First-principles data

formula  symmetry  system  observed  method  remark  result
ZrTaC2  I41/amd  -  -  DFT-r2SCAN  -  elongation of the equilibrium crystal habit 1.04; flatness of the equilibrium crystal habit 1; average surface energy of the equilibrium crystal shape 1.62 J/m²; ΔEf (5 nm particle) -0.686 eV per atom; equilibrium morphology sphericity 0.81
W3TeSe5  Cmc21  -  -  G0W0 with spin-orbit coupling  -  theoretical bandgap energy 1.26 eV
RbOH (rubidium hydroxide)  Cmc21  (010) facet  -  DFT-r2SCAN  -  surface energy per unit area 0.12 J/m²
Ta4S  P4/nmm  -  -  r²SCAN+rVV10  -  energy barrier for interlayer sliding 16.03 meV/Å²; sliding energy barrier (higher value if there are two interlayer gaps) 16.03 meV/Å²
Zn26SnTe27  Cm  -  -  r²SCAN+rVV10  -  mass per unit volume 5.68 g/cc; E_compound − E_competing phases 27 meV per atom; cohesion energy 2.60 eV per atom
Hg2GeTe2Se2  C2  copper in an interstitial position (Cu_i)  -  r²SCAN+rVV10  in a cell of 14 atoms, may include the filling of a band  E_bind (single Cu interstitial) -0.40 eV
NaSr4GeSe4  P-4  -  -  DFT-r2SCAN  -  mass per unit volume 4.20 g/cc; E_compound − E_competing phases 52 meV per atom; cohesion energy 4.12 eV per atom
Mg5IrPt5Zn  Imm2  (132) surface  -  DFT-r2SCAN  -  r2SCAN E_ads(H2O, molecular) -0.74 eV
RaNiP2O7  P21/c  -  -  r²SCAN+U  -  rigidity modulus 36 GPa; elastic modulus (E) 90 GPa
AuSb2  Pa-3  (100) surface, slab: large  -  the study of adsorption in BEEF-vdW (on RPBE's structures)  -  BEEF-vdW uncertainty in the adsorption energy of COOH 0.22 eV; BEEF-vdW uncertainty in the adsorption energy of HCOO 0.22 eV; BEEF-vdW error estimate for the adsorption energy of COOH relative to that of HCOO 0.09 eV
NiAlSi  P3m1  (11-20) surface, no spin  -  DFT-r2SCAN  -  surface energy per unit area 1.75 J/m²
Al8CO4N4  P1  -  -  DFT-r2SCAN  -  atomic volume 11.2 Å³/atom
BaHfAu2Ga2  P-6m2  -  -  r²SCAN+rVV10  -  E_form -0.67 eV per atom
Co3Si  P63/mmc  -  -  DFT-r2SCAN  -  atomic volume 10.6 Å³/atom
K12OS5  P-62m  -  -  r²SCAN+rVV10  -  atomic volume 27.5 Å³/atom
SrCu9In2  P4/mbm  -  -  DFT-r2SCAN  -  atomic volume 15.0 Å³/atom
Ca3N2 (calcium nitride)  P-3m1  -  -  DFT-r2SCAN  -  rigidity modulus 28 GPa; elastic modulus (E) 73 GPa
AgPb2Nb3O10  Cm  -  -  HSEsol  -  net spin moment 0.00 μB per atom
Ba4CaGe2  C2/c  (100) surface  -  RPBE  relaxed again to an a axis 6% longer than its try's  RPBE adsorption energy of H -0.89 eV; RPBE adsorption energy of N -0.62 eV; difference in energy of adsorption (H minus N) at the GGA-RPBE level -0.27 eV
Zr30NiIn4CBi18  P31m  -  -  DFT-r2SCAN  -  rigidity modulus 55 GPa; elastic modulus (E) 139 GPa
TlCu2VO5  P4mm  -  -  r²SCAN+U+rVV10  -  net spin moment 0.00 μB per atom
TaMnSi  Pnma  double counting: fixed, kelvin: 600  -  r²SCAN+DMFT at 600 K with a fixed double counting  -  magnetic-ion contribution to the states at the poorer edge of the DMFT gap (0 if there is no gap or a wide band sets it) 0.00 %
Ca4Y2GeSe5  C2/m  -  -  DFT-r2SCAN  -  E_form -2.01 eV per atom
Sr2GeSi  Amm2  (001) facet  -  r²SCAN+rVV10  -  surface energy per unit area 0.54 J/m²
Lu2Os2O7  Fd-3m  -  -  DFT-r2SCAN  -  bulk modulus 223 GPa
K3TlTiO2F4  I4mm  -  -  r²SCAN+rVV10  -  mass per unit volume 4.44 g/cc; E_compound − E_competing phases 37 meV per atom; cohesion energy 4.61 eV per atom
Ba23AgW7TcO48  I4mm  -  -  r²SCANh  -  theoretical minimum direct band gap 1.41 eV; theoretical band gap with SOC 1.38 eV; mass per unit volume 6.67 g/cc; E_compound − E_competing phases 40 meV per atom
Mg4MnTaN6  Fdd2  -  -  DFT-r2SCAN  -  rigidity modulus 130 GPa; elastic modulus (E) 317 GPa
Cs8PbSn3Te12  C2  -  -  HSE06+D3  -  theoretical minimum direct band gap 1.28 eV; mass per unit volume 5.45 g/cc; E_compound − E_competing phases 40 meV per atom
RbInHfO4  Pm  -  -  DFT-r2SCAN  -  net spin moment 0.00 μB per atom
ZrP2 (zirconium diphosphide)  C2/m  -  -  DFT-r2SCAN  -  net spin moment 0.00 μB per atom
β-lead monoxide  Pbcm  -  band gap 2.8 eV (massicot)  an optimally tuned hybrid with spin-orbit coupling  -  theoretical bandgap energy 3.13 eV